First-principles data

harmonic transition-state theory on r2SCAN+rVV10//rev-vdW-DF2 predicts that the reaction Mo(N(CH3)2)2N* → Mo(N(CH3)2)N* + N(CH3)2* on Mo/N-terminated β-Mo2N(001) (remark: the same calculation in rev-vdW-DF2 missed its lab check on barriers) has a base-10 logarithm of the forward reaction rate constant in s⁻¹ at 200 °C of -2.9, a base-10 logarithm of the forward reaction rate constant in s⁻¹ at 300 °C of 0.0, a base-10 logarithm of the forward reaction rate constant in s⁻¹ at 400 °C of 2.0 and a log10 of the reverse rate constant in s⁻¹ at 300 °C, per site at unit coverages of 5.0.
harmonic transition-state theory on optB88-vdW//rev-vdW-DF2 gives the reaction Mo((CH3)3CN)2(N(CH3)2)2* + O* → Mo(CH3C(CH2)(CH3)N)((CH3)3CN)(N(CH3)2)2* + OH* on Mo(110) precovered with 9.1 O per nm² (supercell area of 1.75 nm²) (remark: the same calculation in rev-vdW-DF2 missed its lab check on clean surfaces' barriers; the layer rearranges into a higher form than its reference, and a lower one may exist; may be too fast, as any rise to the separated fragments isn't counted) a log10 k$_{fwd}$ (s⁻¹ per site, unit coverages) at 200 °C of -4.4, a log10 k$_{fwd}$ (s⁻¹ per site, unit coverages) at 300 °C of -1.3 and a log10 k$_{fwd}$ (s⁻¹ per site, unit coverages) at 400 °C of 0.9.
harmonic transition-state theory on RPBE//rev-vdW-DF2 gives scission of a ring bond in cyclo[CCCH$_2$CHCCCH$_2$CH]*, yielding CCH$_2$CHCCCH$_2$CHC*, on Ir(111) a base-10 logarithm of the forward reaction rate constant in s⁻¹ at 200 °C of 0.6, a base-10 logarithm of the forward reaction rate constant in s⁻¹ at 300 °C of 2.9, a base-10 logarithm of the forward reaction rate constant in s⁻¹ at 400 °C of 4.5 and a log10 of the reverse rate constant in s⁻¹ at 300 °C of -3.9.
harmonic transition-state theory on optB88-vdW//rev-vdW-DF2 gives the reaction Ni(dmap)* + O* → Ni(CH3N(CH2)CH2CH(CH3)O)* + OH* on Ni(111) (dmap: 1-dimethylamino-2-propoxide) (remark: the same calculation in rev-vdW-DF2 missed its lab check on barriers) a log10 k$_{fwd}$ (s⁻¹ per site, unit coverages) at 200 °C of -1.9, a log10 k$_{fwd}$ (s⁻¹ per site, unit coverages) at 300 °C of 0.7, a log10 k$_{fwd}$ (s⁻¹ per site, unit coverages) at 400 °C of 2.6 and a log10 of the reverse rate constant in s⁻¹ at 300 °C, per site at unit coverages of 3.2.
harmonic transition-state theory on optB88-vdW//rev-vdW-DF2 gives the reaction Al(C2H5)3Cl* → Al(C2H5)3* + Cl* on Al/Co-terminated CoAl(110) (remark: the same calculation in rev-vdW-DF2 missed its lab check on barriers) a base-10 logarithm of the forward reaction rate constant in s⁻¹ at 200 °C of 11.6, a base-10 logarithm of the forward reaction rate constant in s⁻¹ at 300 °C of 11.7, a base-10 logarithm of the forward reaction rate constant in s⁻¹ at 400 °C of 11.9 and a log10 of the reverse rate constant in s⁻¹ at 300 °C, per site at unit coverages of 5.6.
harmonic transition-state theory on optB88-vdW//rev-vdW-DF2 gives the splitting of surface-bound NH$_2$ into surface-bound NH and one hydrogen adatom on the molybdenum/silicon-terminated (110) face of tetragonal MoSi$_2$ (remark: the same calculation in rev-vdW-DF2 missed its lab check on barriers; a much lower path may exist) a base-10 logarithm of the forward reaction rate constant in s⁻¹ at 200 °C of 2.2, a base-10 logarithm of the forward reaction rate constant in s⁻¹ at 300 °C of 4.2, a base-10 logarithm of the forward reaction rate constant in s⁻¹ at 400 °C of 5.5 and a log10 of the reverse rate constant in s⁻¹ at 300 °C, per site at unit coverages of -0.3.
harmonic transition-state theory on optB88-vdW//rev-vdW-DF2 gives the reaction Al(CH3)F2* → Al(CH3)F* + F* on Al-terminated Al3Ti(110) (remark: the same calculation in rev-vdW-DF2 missed its lab check on barriers) a base-10 logarithm of the forward reaction rate constant in s⁻¹ at 200 °C of 6.7, a base-10 logarithm of the forward reaction rate constant in s⁻¹ at 300 °C of 7.8, a base-10 logarithm of the forward reaction rate constant in s⁻¹ at 400 °C of 8.6, a log10 of the reverse rate constant in s⁻¹ at 300 °C, per site at unit coverages of 11.7 and a log10 of the fraction of gas-phase collisions with the surface that lead to reaction at 300 °C of 0.0.
harmonic transition-state theory on r2SCAN+rVV10//rev-vdW-DF2 gives the reaction Al(hfac)* → Al* + hfac* on Rh(211) (hfac: hexafluoroacetylacetonate) (remark: the same calculation in rev-vdW-DF2 missed its lab check on barriers; a much lower path may exist; the slab's lower magnetic state isn't used) a base-10 logarithm of the forward reaction rate constant in s⁻¹ at 200 °C of -6.2, a base-10 logarithm of the forward reaction rate constant in s⁻¹ at 300 °C of -2.6, a base-10 logarithm of the forward reaction rate constant in s⁻¹ at 400 °C of -0.2 and a log10 of the reverse rate constant in s⁻¹ at 300 °C, per site at unit coverages of 6.7.
harmonic transition-state theory on optB88-vdW//rev-vdW-DF2 predicts that CH$_2$CHC* → CHCHC* + H* on Ru(10-15) (remark: the same calculation in rev-vdW-DF2 missed its lab check on barriers) has a base-10 logarithm of the forward reaction rate constant in s⁻¹ at 200 °C of 10.3, a base-10 logarithm of the forward reaction rate constant in s⁻¹ at 300 °C of 10.8, a base-10 logarithm of the forward reaction rate constant in s⁻¹ at 400 °C of 11.2 and a log10 of the reverse rate constant in s⁻¹ at 300 °C, per site at unit coverages of 7.4.
harmonic transition-state theory on optB88-vdW//rev-vdW-DF2 predicts that CCC* → C2* + C* on Si-terminated NbSi$_2$(10-12) (remark: the same calculation in rev-vdW-DF2 missed its lab check on barriers; the surface itself rearranges; the saddle has no imaginary mode on a rigid slab; the barrier may be too low, as DFT didn't follow the whole path) has a base-10 logarithm of the forward reaction rate constant in s⁻¹ at 200 °C of -8.7, a base-10 logarithm of the forward reaction rate constant in s⁻¹ at 300 °C of -4.9 and a base-10 logarithm of the forward reaction rate constant in s⁻¹ at 400 °C of -2.2.
harmonic transition-state theory on RPBE//rev-vdW-DF2 gives BHN(C(CH$_3$)(NCH$_3$))(CH$_3$)* → Me-amd* + BH* on the Cu(111) surface (Me-amd: N,N'-dimethylacetamidinate) a base-10 logarithm of the forward reaction rate constant in s⁻¹ at 200 °C of -0.2, a base-10 logarithm of the forward reaction rate constant in s⁻¹ at 300 °C of 2.1, a base-10 logarithm of the forward reaction rate constant in s⁻¹ at 400 °C of 3.8 and a log10 of the reverse rate constant in s⁻¹ at 300 °C, per site at unit coverages of 9.1.
harmonic transition-state theory on optB88-vdW//rev-vdW-DF2 gives cleavage of SiHCH$_3$* into CH$_3$* and SiH* on MnP-type RhSi(011) terminated by Si (axis convention b < a < c) (remark: the same calculation in rev-vdW-DF2 missed its lab check on barriers) a base-10 logarithm of the forward reaction rate constant in s⁻¹ at 200 °C of 2.8, a base-10 logarithm of the forward reaction rate constant in s⁻¹ at 300 °C of 4.5, a base-10 logarithm of the forward reaction rate constant in s⁻¹ at 400 °C of 5.7 and a log10 of the reverse rate constant in s⁻¹ at 300 °C, per site at unit coverages of 4.5.
harmonic transition-state theory on optB88-vdW//rev-vdW-DF2 predicts that the elementary step Co(PF$_3$)$_2$* + * → Co(PF$_3$)* + PF$_3$* on Co(0001) (remark: the same calculation in rev-vdW-DF2 missed its lab check on barriers; a bond is so stretched that an adsorbate may be little more than its pieces; a ligand is bound by another atom than usual; the saddle is mainly another motion than the bond's breaking; further bonds break past the saddle) has a base-10 logarithm of the forward reaction rate constant in s⁻¹ at 200 °C of 10.6, a base-10 logarithm of the forward reaction rate constant in s⁻¹ at 300 °C of 10.9, a base-10 logarithm of the forward reaction rate constant in s⁻¹ at 400 °C of 11.2 and a log10 of the reverse rate constant in s⁻¹ at 300 °C, per site at unit coverages of 9.9.
harmonic transition-state theory on optB88-vdW//rev-vdW-DF2 gives SiCl$_2$CH$_3$(a) → CH$_3$(a) + SiCl$_2$(a) on the (110) face of CsCl-prototype RuSi terminated by both Ru and Si (remark: the same calculation in rev-vdW-DF2 missed its lab check on barriers) a base-10 logarithm of the forward reaction rate constant in s⁻¹ at 200 °C of -0.4, a base-10 logarithm of the forward reaction rate constant in s⁻¹ at 300 °C of 1.8, a base-10 logarithm of the forward reaction rate constant in s⁻¹ at 400 °C of 3.4 and a log10 of the reverse rate constant in s⁻¹ at 300 °C, per site at unit coverages of 8.1.
harmonic transition-state theory on rev-vdW-DF2 predicts that the reaction CH2OH* → CH2* + OH* on Al/Ni-terminated NiAl(110) (remark: this method missed its lab check on barriers) has a base-10 logarithm of the forward reaction rate constant in s⁻¹ at 200 °C of 8.8, a base-10 logarithm of the forward reaction rate constant in s⁻¹ at 300 °C of 9.6, a base-10 logarithm of the forward reaction rate constant in s⁻¹ at 400 °C of 10.2 and a log10 of the reverse rate constant in s⁻¹ at 300 °C, per site at unit coverages of 3.2.
harmonic transition-state theory on RPBE//rev-vdW-DF2 predicts that the reaction AlI* + H* → Al* + HI* on Al/Sc-terminated Al3Sc(111) (remark: only an estimate, as no saddle converged) has a log10 k$_{fwd}$ (s⁻¹ per site, unit coverages) at 200 °C of -9.1, a log10 k$_{fwd}$ (s⁻¹ per site, unit coverages) at 300 °C of -5.3, a log10 k$_{fwd}$ (s⁻¹ per site, unit coverages) at 400 °C of -2.6 and a log10 of the reverse rate constant in s⁻¹ at 300 °C, per site at unit coverages of 9.2.